{"compound": "Pb2ScNbO6 (lead scandium niobate)", "space_group": "Amm2, orthorhombic", "method": "PBE", "electron effective mass [mₑ]": 0.79}
{"compound": "MoGeSi", "space_group": "I4mm", "method": "SevenNet-0 (machine-learned potential)", "cell volume per atom [Å³/atom]": 14.4}